First-principles data

* Y5RhPd4 in P4/mmm, No. 123: r2SCAN free-carrier plasma frequency 5.38 eV, r.m.s. Fermi speed 6.42 ×10⁵ m/s, figure of merit ρ_0λ 11.6 ×10⁻¹⁶ Ω m², minimum plasma frequency 4.64 eV, maximum plasma frequency 5.71 eV, ρλ along the most favorable axis 10.1 ×10⁻¹⁶ Ω m²
* HfPd2Cu in Pmmn: r2SCAN free-carrier plasma frequency 5.11 eV, r.m.s. Fermi speed 6.26 ×10⁵ m/s, figure of merit ρ_0λ 12.6 ×10⁻¹⁶ Ω m², minimum plasma frequency 4.13 eV, maximum plasma frequency 5.71 eV, ρλ along the most favorable axis 10.5 ×10⁻¹⁶ Ω m²
* CaPd5Sb2 in Immm, No. 71: r2SCAN free-carrier plasma frequency 3.75 eV, r.m.s. Fermi speed 4.07 ×10⁵ m/s, figure of merit ρ_0λ 16.2 ×10⁻¹⁶ Ω m², minimum plasma frequency 3.24 eV, maximum plasma frequency 4.13 eV, ρλ along the most favorable axis 13.8 ×10⁻¹⁶ Ω m²
* Nb5Ge in Cmmm, No. 65: r2SCAN free-carrier plasma frequency 3.69 eV, r.m.s. Fermi speed 3.62 ×10⁵ m/s, figure of merit ρ_0λ 14.0 ×10⁻¹⁶ Ω m², minimum plasma frequency 3.18 eV, maximum plasma frequency 4.38 eV, ρλ along the most favorable axis 10.6 ×10⁻¹⁶ Ω m²
* HfTi6In5 in Immm, No. 71: r2SCAN free-carrier plasma frequency 1.62 eV, r.m.s. Fermi speed 1.68 ×10⁵ m/s, figure of merit ρ_0λ 34.6 ×10⁻¹⁶ Ω m², minimum plasma frequency 1.49 eV, maximum plasma frequency 1.69 eV, ρλ along the most favorable axis 31.4 ×10⁻¹⁶ Ω m²
* Zr4Rh3Au in Imm2, No. 44: r2SCAN free-carrier plasma frequency 3.79 eV, r.m.s. Fermi speed 3.60 ×10⁵ m/s, figure of merit ρ_0λ 13.2 ×10⁻¹⁶ Ω m², minimum plasma frequency 3.11 eV, maximum plasma frequency 4.25 eV, ρλ along the most favorable axis 11.4 ×10⁻¹⁶ Ω m²
* Sc5P4O in I4: r2SCAN free-carrier plasma frequency 3.14 eV, r.m.s. Fermi speed 5.75 ×10⁵ m/s, figure of merit ρ_0λ 29.4 ×10⁻¹⁶ Ω m², minimum plasma frequency 2.88 eV, maximum plasma frequency 3.61 eV, ρλ along the most favorable axis 23.1 ×10⁻¹⁶ Ω m²
* K4Ag3Br10 in I4/mmm: r2SCAN+rVV10 free-carrier plasma frequency 2.38 eV, r.m.s. Fermi speed 4.78 ×10⁵ m/s, figure of merit ρ_0λ 49.0 ×10⁻¹⁶ Ω m², minimum plasma frequency 0.37 eV, maximum plasma frequency 2.90 eV, ρλ along the most favorable axis 33.3 ×10⁻¹⁶ Ω m²